First-principles data

CaPtZn (space group P-62m, No. 189); r2SCAN meta-GGA; nearest neighbours (Pt–Zn) 2.66 Å; nearest neighbours (Ca–Pt) 2.92 Å